LiHfCu4 (F-43m) was studied in DFT-r2SCAN, where its formation energy equals -0.09 eV/atom.